First-principles data

With the study of a defect (r²SCAN+rVV10, against HSE06's band edges), we obtain for Sb on Se's site in Sn2SiSe4 (P212121) an E_f(defect) at E_F = (E_V + E_C)/2 for the most favorable chemical potentials of 0.89 eV.

With r²SCAN, we obtain for Ca8Au3Si12 (Cmmm) a calculated density of 4.14 g/cm³, an energy relative to competing phases of 23 meV per atom, a cohesive energy of the solid of 4.23 eV per atom and a density of states at the Fermi level of 0.23 per eV per atom.

Calculations on cubic MgNiTe (F-43m) with r²SCAN+rVV10 yield a magnetic moment per atom of 0.0 μB per atom.

Calculations on orthorhombic Ag2UW2O10 (Pnma) with HSE yield a computed smallest direct gap of 2.77 eV.

With r²SCAN, we obtain for hexagonal Ge2MoN4 (P63/mmc) a calculated density of 6.15 g/cm³, an energy relative to competing phases of -51 meV per atom and a cohesive energy of the solid of 5.00 eV per atom.

Calculations on orthorhombic ordered W0.5Mo0.5S2 (Pmn21) with r²SCAN yield a calculated density of 5.92 g/cm³ and a cohesive energy of the solid of 5.18 eV per atom.

With GGA-PBEsol, we obtain for monoclinic La3GaHf5Se3S10 (C2/m) a calculated density of 6.60 g/cm³, an energy relative to competing phases of 31 meV per atom and a density of states at the Fermi level of 0.26 per eV per atom.

With r²SCAN, we obtain for Cu7BeGe (Cm) a calculated density of 8.43 g/cm³, an energy relative to competing phases of 47 meV per atom, a cohesive energy of the solid of 3.86 eV per atom and a density of states at the Fermi level of 0.26 per eV per atom.